First-principles data

Q: What does r2SCAN ΔSCF on r2SCAN+rVV10 geometries give for a surface Hf atom (bonded to 6 O, and to O of the adsorbate; 3.0 Å below the adsorbate-free surface's top heavy atom) beside the adsorbed product of the step O-AlMe2* + H2O → O-AlMe(OH)* + CH4 (earlier: AlMe3 monomer binds at O-H and loses Me as CH4) on amorphous HfO2 with 6.7 OH per nm² (coverage 0.84 per nm²) (remark: its lab check passed, but had no case like this; one small patch, and a learned potential made the glass; the product may have lower forms; less sure for a transition metal in a compound)?
A: The XPS chemical shift of Hf 4f7/2 from the substrate component is 0.49 eV, the initial-state contribution to the Hf 4f7/2 core-level shift relative to the substrate peak is 0.33 eV and the final-state term of ΔE_B(Hf 4f7/2) relative to the substrate peak is 0.16 eV.